DFT results

wurtzite CdS (P63mc), Pd on Cd's site by r²SCAN+rVV10 => r_min(Pd–S), charge state q = 0 2.41 Å, magnitude of the Pd displacement from its lattice site for defect charge 0 0.17 Å, r_min(Pd–S), charge state q = -1 2.35 Å, magnitude of the Pd displacement from its lattice site for defect charge -1 0.55 Å
Ge4Se3S (P-1, No. 2), palladium at an interstitial site (Pd_i), alloy with an ordered atomic arrangement by r²SCAN+rVV10 => r_min(Pd–S), charge state q = +2 2.37 Å, r_min(Pd–S), charge state q = 0 2.31 Å